C4 Hf5 Ta1 (C2/m)
functional: r2SCAN
shortest Hf–C distance: 2.22 Å
shortest Ta–C distance: 2.26 Å